1. Sc₆NiZn₅ (Immm, #71): r2SCAN meta-GGA enthalpy of formation -0.43 eV atom⁻¹
2. ZrSnSe₂Te₂ (P3̄m1, #164), +1.5% biaxial strain in the (0001) plane: HSE06+D3(BJ) computed bandgap 0.00 eV
3. GaSeF (C2/m, #12): r2SCAN+D3(BJ) enthalpy of formation -1.56 eV atom⁻¹
4. Li4HfS4 (I-42m): r2SCAN meta-GGA enthalpy of formation -1.54 eV atom⁻¹
5. Fe8Pt6CoPd (P-1): r2SCAN meta-GGA unit cell dimension a 4.505 Å, b-axis lattice constant 7.125 Å, c lattice constant 7.148 Å, density 13.56 g/cm^3, average nearest-neighbour interatomic distance 2.521 Å, shortest Pt–neighbor distance in the first coordination shell 2.524 Å
6. LaFBr₂ (R3m, #160): vdW-DF3-opt1 m_e* 1.34 m0
7. Cd5Zn2Te7 (R3m): Stillinger-Weber (force field) (remark: without LO-TO splitting) ω_max(Γ) 262 cm⁻¹
8. ZnAl₄As₄S (R3m, #160), -2.4% biaxial strain in the (0001) plane: MS2 reciprocal of the direction-averaged inverse hole effective mass 0.366 m0
9. Co4SiGe (Pmc21), on the lattice of Ru4SiGe: HSE06 hybrid DFT computed bandgap 0.00 eV
10. Xe (P63/mmc), at 1.5 GPa: HSE06+D3 single-crystal elastic constant C33 16.75 GPa, single-crystal elastic constant C44 3.10 GPa, Poisson's ratio (Voigt–Reuss–Hill average) 0.325
11. TiPtNi₂Si₄ (Pm, #6): PET-OMat-S (machine-learned potential) Voigt–Reuss–Hill shear modulus 52.10 GPa, isotropic Young's modulus in the Voigt–Reuss–Hill (VRH) scheme 139.9 GPa, Poisson's ratio (Voigt–Reuss–Hill average) 0.343, polycrystalline longitudinal sound velocity 5.540 km s⁻¹, shear sound speed (polycrystalline) 2.712 km s⁻¹, θ_D from the mean sound velocity 377.6 K
12. TiTaCo₅Pt (Pmm2, #25): PET-OMat-S (machine-learned potential) enthalpy of formation -0.37 eV atom⁻¹
13. Y₂ZnSi (P4/mmm, #123), on the lattice of La2ZnSi: rVV10+U average v_F 3.530 10⁵ m/s
14. CaInBr₃ (Pnma, #62): r2SCAN meta-GGA density 3.885 g/cm^3, average nearest-neighbour interatomic distance 2.921 Å, unit cell dimension a 10.01 Å, b-axis lattice constant 4.290 Å, c lattice constant 15.71 Å, mean distance between the calcium site and the 6 closest atoms 2.902 Å
15. alpha-Al, at 5 GPa: r2SCAN meta-GGA average DOS within approximately ±0.2 eV of the Fermi level 0.340 states/eV per atom, average v_F 15.26 10⁵ m/s, ΔH relative to BCC -122.1 meV per atom
16. Cu4Al (P213), +3% biaxial strain in the (001) plane: PET-OMat-S (machine-learned potential) cell volume per atom 12.8 A^3/atom
17. ScSiSe3 (R-3): PET-MAD-S 1.6+D3(BJ) (machine-learned potential) bulk elastic modulus 32 GPa
18. Sc4FePd2Zn (R-3m): PET-OMat-S (machine-learned potential) single-crystal elastic constant C44 38.58 GPa, Poisson's ratio (Voigt–Reuss–Hill average) 0.312, polycrystalline longitudinal sound velocity 4.858 km s⁻¹, shear sound speed (polycrystalline) 2.539 km s⁻¹, θ_D from the mean sound velocity 325.0 K
19. Ba₂Ag₄Sn₃P (P4̄m2, #115): PET-OMAD-S (machine-learned potential) cell volume per atom 24.7 A^3/atom
20. LiPbCoH₆ (P3m1, #156): MACE-MPA-0 (machine-learned potential) enthalpy of formation -0.07 eV atom⁻¹
21. ordered Hf₀.₂Ti₀.₈N (Immm, #71), -0.5% uniaxial strain along [010]: rev-vdW-DF2 average DOS within approximately ±0.2 eV of the Fermi level 0.417 states/eV per atom
22. MnCr₂B₄ (Immm, #71): MACE-MPA-0 (machine-learned potential) bulk elastic modulus 287 GPa
23. Zn₃Ge (Immm, #71): PET-MAD-S 1.6 (machine-learned potential) enthalpy of formation 0.16 eV atom⁻¹
24. Mn₂Ni₃Zn (P3̄m1, #164): BEEF-vdW magnetization M 1.49 Bohr magnetons per atom